First-principles data

According to PBEsol at r2SCAN's lattice, a complex of interstitial nitrogen and silicon substituting for gallium in hexagonal GaN (charge +1, Cs symmetry, local vibrational mode: the 2nd highest of 11, shared by the defect's N and Si) has a harmonic wavenumber ν̃ of 850 cm^-1.